crystal  case  functional  remark  adiabatic IE [eV]
gaseous SiMe(tBu)  name: (tert-butyl)(methyl)silicon  ωB97M-V//ωB97X-D3(BJ)  not checked against measurements  7.41
gaseous Te(NH2)  name: amidotellurium  B2GP-PLYP-D3(BJ)//ωB97X-D3(BJ)  not checked against measurements; a ground state's spin is unsure  8.08
gaseous AlH2(NH2)  name: amidodihydridoaluminium  B2GP-PLYP-D3(BJ)//ωB97X-D3(BJ)  not checked against measurements  9.45
gaseous BMe(NMe2)2  name: bis(dimethylamino)(methyl)borane  ωB97M-V//ωB97X-D3(BJ)  not checked against measurements  7.53